Within DFT-r2SCAN, a neutral Sn vacancy in SnSiGe2 (P-4m2) (32-atom cell, from the pure elements) (remark: doubtful) is found to have a formation energy of 2.44 eV. A neutral Te(Zn) center (next to 2 S and 2 Te) in STe2Zn3 (C222) (24-atom cell, from the pure elements) was studied in AM05 (remark: doubtful: it includes the strain energy of another functional's geometry), where its formation energy equals 1.83 eV. A neutral Hf(Sb) center in HfRuSb (F-43m) (24-atom cell, from the pure elements) was studied in SOGGA, where its formation energy equals 0.50 eV. Within DFT-HSE06, a neutral O(i) center in PdPtRuTa (Pmmm) (32-atom cell, from the pure elements) (remark: doubtful: it includes the strain energy of another functional's geometry) is found to have a formation energy of 0.53 eV. Within DFT-HSE06, a neutral Te interstitial in MgCd4Zn2Te7 (Imm2) (28-atom cell, from the pure elements) is found to have a formation energy of 1.86 eV. Within DFT-r2SCAN, a neutral O vacancy in Ba2YbReO6 (Fm-3m) (40-atom cell, from the pure elements) is found to have a formation energy of 5.98 eV. Within MACE-MPA-0 (machine-learned potential), a neutral Ba(i) center in Ba8Pt4Sr (P-1) (26-atom cell, from the pure elements) is found to have a formation energy of 1.03 eV. A neutral Zr(Hf) center in HfNSnZr (P-6m2) (32-atom cell, from the pure elements) was studied in SG4 (remark: doubtful: it includes the strain energy of another functional's geometry), where its formation energy equals -0.22 eV. A neutral Ge vacancy in Mo5Ge3C (P63/mcm) (36-atom cell, from the pure elements) was studied in DFT-PBEsol, where its formation energy equals 2.59 eV. A neutral Vac(In) center (site 6 of 7) in As2In7P4Sb (Cm) (42-atom cell, from the pure elements) was studied in DFT-r2SCAN, where its formation energy equals 4.43 eV. A neutral Se(S) center in PtSSe (P-3m1) (24-atom cell, from the pure elements) was studied in r2SCAN+D3(BJ), where its formation energy equals 0.04 eV. A neutral B(i) center in GaSn3Sr2Zn4 (P-4m2) (30-atom cell, from the pure elements) was studied in TM (remark: doubtful: it includes the strain energy of another functional's geometry), where its formation energy equals 2.54 eV. Within PET-OMat-S (machine-learned potential), a neutral Vac(Ge) center (5-fold site) in Ag4Ge3SnSr2 (P-4m2) (30-atom cell, from the pure elements) is found to have a formation energy of 0.75 eV. A neutral H interstitial in Au2CuSnTe4 (I-42m) (32-atom cell, from the pure elements) was studied in DFT-r2SCAN (remark: doubtful: it includes the strain energy of another functional's geometry), where its formation energy equals 0.66 eV. A neutral H(i) center in Cl6CoTc (P-31m) (24-atom cell, from the pure elements) was studied in rVV10 (remark: doubtful), where its formation energy equals 0.42 eV. Within MS-B86bl, a neutral H(i) center in Si3Ti2 (Fmmm) (30-atom cell, Si-rich) (remark: doubtful: it includes the strain energy of another functional's geometry) is found to have a formation energy of 0.72 eV. A neutral Bi(i) center in BiI2O2Y (P4mm) (24-atom cell, from the pure elements) was studied in rVV10, where its formation energy equals 4.34 eV. A neutral Sr(i) center in Cu4PdSb3Sr2 (P-4m2) (30-atom cell, from the pure elements) was studied in DFT-PBEsol, where its formation energy equals 2.99 eV. A neutral Vac(P) center (site 1 of 2) in P3SeY4 (I4/mmm) (32-atom cell, from the pure elements) was studied in OFR2 (remark: doubtful: it includes the strain energy of another functional's geometry), where its formation energy equals 4.08 eV. Within optPBE-vdW, a neutral Pt(Ni) center in NiO6PtSr2 (R-3) (40-atom cell, from the pure elements) (remark: doubtful: it includes the strain energy of another functional's geometry) is found to have a formation energy of 1.10 eV. Within DFT-r2SCAN, a neutral Sb-on-Ga antisite (5-fold site) in Sr2Pt4Ga3Sb (P-4m2) (30-atom cell, from the pure elements) is found to have a formation energy of 0.28 eV. A neutral S(Mo) center (next to 5 S and 1 Se) in Mo5S6Se4 (Cm) (30-atom cell, from the pure elements) was studied in SevenNet-0+D3(BJ) (machine-learned potential), where its formation energy equals 4.52 eV. A neutral Li(Ni) center in Li3Ni2O6Sb (C2/m) (36-atom cell, from the pure elements) was studied in DFT-r2SCAN, where its formation energy equals -1.19 eV. A neutral S(Te) center (site 1 of 2) in SSeTe2Zn4 (R3m) (32-atom cell, from the pure elements) was studied in PET-OMAD-S (machine-learned potential), where its formation energy equals -0.79 eV. A neutral O vacancy in Ba3In2O4S2 (I4/mmm) (33-atom cell, from the pure elements) was studied in r2SCAN+rVV10, where its formation energy equals 3.56 eV. Within r2SCAN+SOC, a neutral S(Zn) center (site 2 of 6) in STeZn2 (Cm) (36-atom cell, from the pure elements) (remark: doubtful: it includes the strain energy of another functional's geometry) is found to have a formation energy of 2.93 eV. A neutral Ni(i) center in NiSn2 (Fm-3m) (24-atom cell, Ni-rich) was studied in r2SCAN+rVV10, where its formation energy equals 1.32 eV. A neutral Vac(Sr) center (6-fold site) in In2PSr8 (P-1) (33-atom cell, from the pure elements) was studied in DFT-r2SCAN (remark: doubtful), where its formation energy equals 1.72 eV. Within DFT-PBEsol, a neutral P(Mn) center (site 2 of 2) in AsMn2P (Pmn2_1) (32-atom cell, from the pure elements) is found to have a formation energy of 2.29 eV. Within PET-OMat-S (machine-learned potential), a neutral Vac(In) center (4-fold site) in Au3CuIn2Sn3 (P3m1) (36-atom cell, from the pure elements) is found to have a formation energy of 0.62 eV. A neutral Zr-on-Co antisite in ZrCoCu4 (F-43m) (24-atom cell, from the pure elements) was studied in DFT-PBEsol, where its formation energy equals 0.20 eV. A neutral Vac(At) center (next to 3 K and 3 Rb) in At3KRb2 (P-3m1) (24-atom cell, from the pure elements) was studied in AM05 (remark: doubtful: it includes the strain energy of another functional's geometry), where its formation energy equals 3.27 eV.